Simulation summary

According to r2SCAN, a Nb3W4(0001) slab in R-3m (12.9 Å film) has a workfunction of 3.54 eV.
According to optB86b-vdW, a RuIrO4(110) slab in I4_1md (8.9 Å film) has a workfunction of 6.00 eV.
According to HISS, a (10-10) thin film of MnNi5 (about 7 Å thick ({11-20} on the underlying hexagonal axes)) (remark: doubtful) has a workfunction of 4.02 eV.
According to HSE06, a (010) thin film of VNi2Ge (about 8 Å thick (on the ordered crystal's own axes), with Co for the outermost Ni) has a workfunction of 4.61 eV.
According to PBEsol, an AgCu(001) slab in P2_1/m (17.9 Å film) has a workfunction of 4.47 eV.
At the r²SCAN+rVV10 level, a Co2AgAl(11-20) slab in P-6m2 (4.0 Å film) shows a workfunction of 4.41 eV.
According to BLYP, a Rh2WO6(001) slab in P4_2/mnm (4.5 Å film) has a workfunction of 4.56 eV.
At the HISS level, a NbWMo2(110) slab in F-43m (4.5 Å film) shows a workfunction of 4.44 eV.